At the Boltzmann equation in PET-OMat, on a structure that the potential relaxed and DFT didn't level, Cr2SiO4 [Fddd] (temperature: 600) (remark: without scattering by spins) shows a lattice thermal conductivity along the b axis at 600 K from the Boltzmann transport equation with a machine-learning potential of 1.43 W/m-K and a phonon thermal conductivity along the c axis at 600 K from the BTE with an ML potential of 4.17 W/m-K.